Simulation summary

orthorhombic RbLiTa2O6 (Pmm2, no. 25), +1% uniaxial strain along [100]
functional: PET-OMAD-S (machine-learned potential)
elastic strain energy: 1.254 meV atom⁻¹
uniaxial stress σ (positive in tension): 3.240 GPa

Ti4AlN3 (P63/mmc), +2.4% uniaxial strain along [11-20]
functional: PBE
elastic strain energy: 6.677 meV atom⁻¹
uniaxial stress σ (positive in tension): 8.019 GPa

tetragonal InTe, +6.75% shear strain between [001] and [100]
functional: SevenNet-0 (machine-learned potential)
elastic strain energy: 1.342 meV atom⁻¹
shearing stress: 0.273 GPa

monoclinic Fe3CoNi8 (P2/m, no. 10), +3% biaxial strain in the (010) plane, other dimensions held
functional: MEAM (force field)
elastic strain energy: 24.49 meV atom⁻¹
mean biaxial stress (tension positive): 10.82 GPa

rock-salt TiN (Fm-3m), -0.75% biaxial strain in the (110) plane
functional: MEAM (force field)
elastic strain energy: 2.247 meV atom⁻¹
mean biaxial stress (tension positive): -5.097 GPa

NaNbO3 (R3c), +1.5% uniaxial strain along [0001], other dimensions held
functional: vdW-DF2
elastic strain energy: 1.425 meV atom⁻¹
uniaxial stress σ (positive in tension): 2.284 GPa

trigonal InAl5N6 (P3m1, no. 156), +3.6% shear strain between [0001] and [11-20]
functional: MACE-MPA-0 (machine-learned potential)
elastic strain energy: 3.353 meV atom⁻¹
shearing stress: 2.618 GPa

orthorhombic SrTiO3 (Amm2, no. 38), +2% biaxial strain in the (010) plane
functional: r²SCAN
elastic strain energy: 10.15 meV atom⁻¹
mean biaxial stress (tension positive): 6.777 GPa

trigonal SiGe (P3m1, no. 156), +3% biaxial strain in the (11-20) plane, other dimensions held
functional: MACE-MPA-0 (machine-learned potential)
elastic strain energy: 21.27 meV atom⁻¹
mean biaxial stress (tension positive): 4.834 GPa

orthorhombic Au4PbSnP4 (Amm2, no. 38), -0.75% biaxial strain in the (001) plane
functional: PBE
elastic strain energy: 1.227 meV atom⁻¹
mean biaxial stress (tension positive): -1.287 GPa

Ga3AsSb2 (P3m1), +3.6% uniaxial strain along [1-100], other dimensions held
functional: PET-MAD-S 1.6 (machine-learned potential)
elastic strain energy: 10.54 meV atom⁻¹
uniaxial stress σ (positive in tension): 3.412 GPa

monoclinic Sn8S3Se3Te2 (Pm, no. 6), -1.5% uniaxial strain along [100]
functional: optB88-vdW
elastic strain energy: 0.347 meV atom⁻¹
uniaxial stress σ (positive in tension): -0.246 GPa